Simulation summary

| Crystal | Symmetry | System | Method | Remark | Result |
|---|---|---|---|---|---|
| ZrAgSn | P6₃mc | - | r²SCAN | - | magnetic moment 0.00 μB/atom |
| Li2CdSiO4 | Pmn21 | - | HSE06 | - | calculated band gap 4.58 eV |
| TaCoP | P-6m2 | - | a learned potential, on a structure that the potential relaxed and DFT didn't | - | mean atomic volume of the structure optimised with a machine-learned potential and not with DFT 13.09 Å^3/atom; MLIP formation energy (MLIP-relaxed structure, no DFT relaxation) -0.674 eV atom⁻¹; energy relative to competing phases from a machine-learning potential, on a geometry optimized with the potential but not with DFT 188 meV atom⁻¹ |
| Ba2AcN2I | Pc | no spin | r2SCAN+rVV10 | - | mass density 6.64 g/cc; cohesive energy 4.53 eV atom⁻¹ |
| LiAgNb₂O₆ | Cc | gap: HSE06, wavelength: 1310, thickness: 500 | r2SCAN+rVV10 with independent particles and HSE06's gap, where absorption reaches 1 per μm | by direct transitions alone, 0.18 eV above the indirect gap | optical absorption edge taken at α = 1 μm⁻¹ 3.30 eV |
| Tl₃Te₄ | P4/mmm | - | a learned potential, which relaxed it where DFT didn't | - | relaxed volume (MLIP only) 34.22 Å^3/atom; MLIP formation energy of the MLIP-relaxed structure -0.099 eV atom⁻¹; MLIP E_hull (MLIP-relaxed structure) 95 meV atom⁻¹ |
| Na3SrAu | Pmmn | - | r2SCAN+rVV10 | - | mean atomic volume 34.3 Å^3/atom |
| AcNi2 | I41/amd | - | r²SCAN | - | mean atomic volume 20.5 Å^3/atom |